Formula & Case & Theory & Result \\
\hline
clean W(110) surface & reaction EtI → C2H5* + I* (EtI = iodoethane), 1.13 nm² cell & r2SCAN+rVV10 & d$_{TS}$(C–I) of the bond cleaved in the reaction 2.63 Å; lower bound on the imaginary frequency along the reaction coordinate at the transition state 185 cm^-1; zero-point correction to the activation energy measured from the separated reactants -0.08 eV \\
clean Ru(0001) surface & reaction EtI → I* + C2H5* (EtI = iodoethane), 1.01 nm² cell & r2SCAN+rVV10 & d$_{TS}$(C–I) of the bond cleaved in the reaction 2.65 Å; lower bound on the imaginary frequency along the reaction coordinate at the transition state 161 cm^-1 \\